DFT results

1. Zn16Ti7GeO32 (C2): r²SCANh enthalpy of formation -2.32 eV per atom
2. LaCdPO (P4/nmm, #129): DFT-HSE06 enthalpy of formation -1.89 eV per atom
3. CoSb2O6 (P-31m): r²SCAN+U enthalpy of formation -1.55 eV per atom
4. pyrochlore Nd2Pt2O7: r²SCAN+rVV10 enthalpy of formation -2.18 eV per atom